DFT results

SmPtSn [#189] by r2SCAN → temperature coefficient of resistivity at 300 K 0.34 % per K, specific electrical resistance at 77 K 7.4 uOhm cm, lowest 8 nm nanowire resistivity among the three axes at 300 K 34 uOhm cm, current-weighted average electron MFP ⟨ℓ⟩ at 300 K 11 nm, Drude relaxation time at 300 K 19 fs, κ<sub>e</sub> (Wiedemann–Franz, 300 K) 21 W/mK
PrSn3 [Pm-3m] by r2SCAN → temperature coefficient of resistivity at 300 K 0.34 % per K, specific electrical resistance at 77 K 6.9 uOhm cm, lowest 8 nm nanowire resistivity among the three axes at 300 K 43 uOhm cm, current-weighted average electron MFP ⟨ℓ⟩ at 300 K 3.5 nm, Drude relaxation time at 300 K 3.0 fs, κ<sub>e</sub> (Wiedemann–Franz, 300 K) 24 W/mK
Sc<sub>3</sub>GeN [#63] by r2SCAN → temperature coefficient of resistivity at 300 K 0.38 % per K, specific electrical resistance at 77 K 6.1 uOhm cm, lowest 8 nm nanowire resistivity among the three axes at 300 K 25 uOhm cm, current-weighted average electron MFP ⟨ℓ⟩ at 300 K 4.5 nm, Drude relaxation time at 300 K 9.7 fs, κ<sub>e</sub> (Wiedemann–Franz, 300 K) 17 W/mK
La<sub>4</sub>As<sub>3</sub> [#220] by r2SCAN → temperature coefficient of resistivity at 300 K 0.34 % per K, specific electrical resistance at 77 K 47 uOhm cm, lowest 8 nm nanowire resistivity among the three axes at 300 K 250 uOhm cm, current-weighted average electron MFP ⟨ℓ⟩ at 300 K 1.1 nm, Drude relaxation time at 300 K 4.4 fs, κ<sub>e</sub> (Wiedemann–Franz, 300 K) 3.3 W/mK